Simulation summary

Cu₂ZnSnSe₃S in P1, (1-10) surface, CuSe termination above ZnSe, from the bulk band edges / HSE06 / ionization energy: 6.16 eV
CaTiTeO₆ in P312, (0001) surface, a half layer of Ca termination above 3 O, from the bulk band edges / r²SCAN / ionization energy: 5.72 eV
ScCrN2 in R-3m, (10-11) surface, ending in half a plane of Cr over N, from the bulk band edges / HSE06 / ionization energy: 4.73 eV
Ag2HgGeTe3S in Cm, (010) surface, ending in Te over Ag, from the bulk band edges / HSE06 / ionization energy: 5.77 eV
K₂H₇P₃O₉ in P-1, (101) surface, HO (out of HO₃) termination above a half layer of H, PO, H, 2 O, a half layer of H, 2 O (out of HO₃) and K, from the bulk band edges / HSE06 / ionization energy: 8.44 eV
beta-Na₂CuP₂O₇, (001) surface, a half layer of CuO₂ termination above O, from the bulk band edges / r²SCAN / ionization energy: 6.48 eV
Y₂MgMnO₆ in C2/m, (111) surface, O termination above O and O, from the bulk band edges / r2SCAN+U / ionization energy: 6.69 eV
HfTi2Pt4Sb4 in I-42m, (001) surface, ending in half a plane of HfSb2 over 2 Pt, from the bulk band edges / r²SCAN / ionization energy: 4.62 eV
Mg₃CdTe₄ in P-43m, (110) surface, Mg₂Te₂ termination above MgCdTe₂, from the bulk band edges / r2SCAN+rVV10 / ionization energy: 5.96 eV
C₈H₁₂MnN₁₀O₂ in Cc, (010) surface, H termination above H, 2 H, C₂N (out of C₂ON₃), N, H, C, CN, H, ON₂ (out of C₂ON₃) and H, from the bulk band edges / r2SCAN+rVV10 / ionization energy: 4.44 eV
ZnAl₂GeN₄ in I-42m, (110) surface, ZnGeN₂ termination above N, from the bulk band edges / HSE06 / ionization energy: 6.91 eV
MgZnCoF6 in P-31c, (11-20) surface, ending in 3 F over MgZnCo, from the bulk band edges / r2SCAN+U / ionization energy: 7.75 eV
In₄Sn₃O₁₂ in P1, (10-4) surface, 3 O termination above O, from the bulk band edges / HSE06 / ionization energy: 8.02 eV
SrGa₂O₄ in Ama2, (010) surface, Ga₂O₂ termination above O, from the bulk band edges / r²SCAN / ionization energy: 7.29 eV
zinc-blende BeS in F-43m, (211) surface, a half layer of BeS termination above BeS, from the bulk band edges / HSE06 / ionization energy: 6.75 eV
TiSn₇O₁₆ in Immm, (010) surface, 4 O termination above TiSn₇O₈, from the bulk band edges / r²SCAN / ionization energy: 7.93 eV
Ca₂MnTa₂O₈ in C2/c, (110) surface, CaO termination above O, from the bulk band edges / HSE06 / ionization energy: 4.49 eV
BaReH₉ in P6₃/mmc, (10-12) surface, H termination above 2 H and 2 H, from the bulk band edges / HSE06 / ionization energy: 7.38 eV
cristobalite-type GeO₂ in P4₁2₁2, (101) surface, O termination above O and Ge, from the bulk band edges / HSE06 / ionization energy: 9.65 eV
HfV₂O₆ in C2/m, (001) surface, O termination above V, from the bulk band edges / HSE06 / ionization energy: 6.49 eV
AgPtGaO₄ in Imma, (110) surface, a half layer of Ag termination above 2 O, from the bulk band edges / HSE06 / ionization energy: 6.00 eV
KNaCuSi₄O₁₀ in P-1, (001) surface, 2 O termination above NaCu, from the bulk band edges / HSE06 / ionization energy: 7.82 eV
cubic BaTiO3 in Pm-3m, (100) surface, ending in BaO over TiO2, from the bulk band edges / HSE06 / ionization energy: 3.59 eV
GeSiO₄ in P3₁21, (01-11) surface, a half layer of GeO₂ termination above GeO₂ and Si, from the bulk band edges / HSE06 / ionization energy: 9.52 eV
orthorhombic Ru₂Si₃, (010) surface, Ru termination above 2 Si and Ru, from the bulk band edges / HSE06 / ionization energy: 4.92 eV
Cd3O2S in Cc, (33-1) surface, ending in Cd over CdO2S, from the bulk band edges / r²SCAN / ionization energy: 5.95 eV
CaYCuSe₃ in Cmcm, (011) surface, Cu termination above Se, from the bulk band edges / r²SCAN / ionization energy: 5.71 eV
Cs3AlGe2O7 in C2/c, (110) surface, ending in half a plane of Cs4O2 over Ge, from the bulk band edges / r²SCAN / ionization energy: 4.08 eV
Rb₂Gd₄Cu₄S₉ in C2/m, (20-1) surface, S termination above S and Cu, from the bulk band edges / HSE06 / ionization energy: 5.71 eV
LaCuW₂O₈ in P-1, (010) surface, O termination above O, from the bulk band edges / HSE06 / ionization energy: 6.35 eV
FeN in F-43m, (331) surface, a half layer of N termination above a half layer of Fe and N, from the bulk band edges / r²SCAN / ionization energy: 5.06 eV
SrCaYBiO₆ in P-1, (010) surface, O termination above O and Ca, from the bulk band edges / HSE06 / ionization energy: 7.29 eV